Calculated properties

harmonic transition-state theory on RPBE//rev-vdW-DF2 run on splitting of adsorbed Ta(NH₂)F₅ into adsorbed Ta(NH)F₅ and one hydrogen adatom on the nitrogen-terminated (10-11) plane of epsilon-phase TaN (remark: the barrier may be far too high, as the path may not begin at the reactant's lowest pose; further bonds break past the saddle) finished: log10 of the backward rate constant in s⁻¹ (300 °C, per site at unit coverages) = -9.0
harmonic transition-state theory on rev-vdW-DF2 run on reaction cyclo[CH(Si)CHCHCHCH]* → (Cp)* + Si* on Sc/Si-terminated ScSi(010) (axes c < a < b) (remark: this method missed its lab check on barriers; the program warned about an electronic state; the saddle has no imaginary mode on a rigid slab) finished: log10 of the backward rate constant in s⁻¹ (300 °C, per site at unit coverages) = -1.3
harmonic transition-state theory on rev-vdW-DF2 run on dissociation of adsorbed O₂ into 2 O adatoms on Ru(0001) at an acetylacetonate coverage of 2.5 nm⁻², 1.59 nm² cell, acac: acetylacetonate (remark: this method missed its lab check on clean surfaces' barriers; the barrier may be far too high, as the top wasn't joined to the reactant; no saddle, as the path falls straight to the products) finished: log10 of the backward rate constant in s⁻¹ (300 °C, per site at unit coverages) = -19.4
harmonic transition-state theory on RPBE//rev-vdW-DF2 run on SiI₂N(CH₃)₂* → N(CH₃)₂* + SiI₂* on the Si-terminated (10-11) surface of hexagonal MoSi₂ (remark: the surface itself rearranges; the barrier may be too low, as DFT didn't follow the whole path) finished: log10 of the backward rate constant in s⁻¹ (300 °C, per site at unit coverages) = 5.3
harmonic transition-state theory on optB88-vdW//rev-vdW-DF2 run on dissociation of adsorbed AlClI₃ into adsorbed AlI₃ and Cl on the Al/Ni-terminated NiAl(110) surface (remark: the same calculation in rev-vdW-DF2 missed its lab check on barriers; no saddle was found on the path) finished: log10 of the backward rate constant in s⁻¹ (300 °C, per site at unit coverages) = 10.1
harmonic transition-state theory on r²SCAN+rVV10//rev-vdW-DF2 run on reaction RhCp(CO)2* + O* → RhCp(CO)* + CO2* on Rh(211) (remark: the same calculation in rev-vdW-DF2 missed its lab check on barriers; the saddle is only one stage's, and another may be higher; the barrier may be far too high, as the path may not begin at the reactant's lowest pose; DFT didn't follow the whole path; the slab's lower magnetic state isn't used) finished: log10 of the backward rate constant in s⁻¹ (300 °C, per site at unit coverages) = 1.7
harmonic transition-state theory on rev-vdW-DF2 run on reaction ZrI4* + SiCl3* → ZrI3* + SiCl3I* on Si-terminated ZrSi2(021) (axes c < a < b) (remark: this method missed its lab check on barriers; close to its periodic image, so may depend on the cell's size; a lower minimum than the products' lies just after the saddle) finished: log10 of the backward rate constant in s⁻¹ (300 °C, per site at unit coverages) = 12.8
harmonic transition-state theory on RPBE//rev-vdW-DF2 run on reaction Co(Me-amd)* → Co(CH3NC(CH3)NCH2)* + H* on Al/Co-terminated CoAl(110), Me-amd: N,N'-dimethylacetamidinate (remark: the program warned about an electronic state) finished: log10 of the backward rate constant in s⁻¹ (300 °C, per site at unit coverages) = 3.2